With GGA-PBEsol, we obtain for the magnesium palladium oxide Mg2PdO3 (Immm, No. 71) a formation energy of -1.83 eV per atom.
Calculations on intermetallic Ru3Cu2 (R-3m, No. 166) with SevenNet-l3i5 (machine-learned potential) yield a formation energy of 0.30 eV per atom.
Calculations on intermetallic CdIr2Ga2 (P4/mbm, No. 127) with r²SCAN yield a formation energy of -0.33 eV per atom.
With LDA, we obtain for TiNbMo3Al3 (Pmm2) (remark: doubtful: it includes the strain energy of another functional's geometry) a formation energy of -0.20 eV per atom.
With RPA@PBEsol, we obtain for intermetallic TiFe2Zn (P4/mmm, No. 123) (remark: doubtful: it includes the strain energy of another functional's geometry) a formation energy of -0.13 eV per atom.
With HSE06, we obtain for intermetallic Ba2AgCd4Al3 (P-4m2, No. 115) (remark: doubtful: it includes the strain energy of another functional's geometry) a formation energy of -0.22 eV per atom.
With PET-MAD-S 1.6 (machine-learned potential), we obtain for ZrSi5C6 (P-4m2, No. 115) a formation energy of -0.22 eV per atom.
With r²SCAN+D3(BJ), we obtain for C4H10S (P1, No. 1) a formation energy of -0.20 eV per atom.
Calculations on intermetallic Au5Ag4Bi (P3m1, No. 156) with HSE06 (remark: doubtful: it includes the strain energy of another functional's geometry) yield a formation energy of 0.13 eV per atom.
Calculations on Hf4SnSSe9 (Cm) with rMS-RPBEl (remark: doubtful: it includes the strain energy of another functional's geometry) yield a formation energy of -1.07 eV per atom.
With GGA-PBEsol, we obtain for the indium bismuth oxide In2BiO5 (C2/c, No. 15) a formation energy of -1.38 eV per atom.
Calculations on AgCsBr2F (I4/mmm, No. 139) with r²SCAN yield a formation energy of -1.44 eV per atom.
With LDA, we obtain for TiNi (R-3m) (remark: doubtful: it relaxed to a cell whose proportions differ from the given one's by over 8%) a formation energy of -0.12 eV per atom. Measurements on TiNi (phase not stated) find a formation enthalpy of -15.9 kcal/mol, or -0.345 eV/atom (298 K).
Calculations on Zr2C (P-3m1) with LDA (remark: doubtful: it includes the strain energy of another functional's geometry) yield a formation energy of -0.65 eV per atom.
With MACE-MPA-0 (machine-learned potential), we obtain for the calcium nickel antimonide CaNi4Sb2 (R-3m, No. 166) a formation energy of -0.34 eV per atom.
Calculations on Sn4MoS8Se2 (P3m1, No. 156) with HSE06 (remark: doubtful: it includes the strain energy of another functional's geometry) yield a formation energy of -0.36 eV per atom.
With SevenNet-l3i5 (machine-learned potential), we obtain for Ba3SrZn3F14 (P31m) a formation energy of -3.27 eV per atom.
Calculations on TaSeS (R3m) (R3m order with 15% unlike pairs) with LDA (remark: doubtful: it includes the strain energy of another functional's geometry) yield a formation energy of -1.03 eV per atom.
Calculations on intermetallic CaMg3La2Ir4 (C222, No. 21) with MACE-MPA-0 (machine-learned potential) yield a formation energy of -0.44 eV per atom.
Calculations on TaCsSb2O8 (C2/m, No. 12) with LDA yield a formation energy of -2.00 eV per atom.
With optB88-vdW, we obtain for the lead zinc oxide PbZn2O3 (Immm, No. 71) a formation energy of -1.43 eV per atom.
With HSE06, we obtain for the rubidium scandium fluoride Rb3ScF6 (Fm-3m, No. 225) a formation energy of -3.41 eV per atom.
Calculations on the lanthanum chromium hydride LaCrH6 (R-3m, No. 166) with HSE06 (remark: not the ground state) yield a formation energy of -0.31 eV per atom.
Calculations on Fe4P5O13 (P-1, No. 2) with mBEEF (remark: not the ground state; doubtful: it includes the strain energy of another functional's geometry) yield a formation energy of -1.73 eV per atom.